Computed values

* O at the Cu/rock-salt TaN coincidence interface (Cu(111) ∥ TaN(111), Ta-terminated), ground-state solute site, one solute per 0.72 nm² of interface, lattice-matched at 13:9 surface cells with a 13.9° twist, TaN strained by -2.3% and -2.3%: DFT (r2SCAN) (remark: an idealized interface, with no sites tried inside the TaN; the partner has distorted) d_min(O-Ta) at the O solute 2.05 angstrom, d_min(O-Cu) at the O solute 2.05 angstrom, d_min(O-N) at the O solute 2.56 angstrom, Bader charge of solute O -1.29 e, oxygen solute atomic volume from Voronoi analysis 10.1 Å³